Within PBEsol, a (10-10) film of AlN (approx. thickness 8 Å, In instead of the outermost Al) is found to have a calculated minimum direct energy gap of 0.528 eV.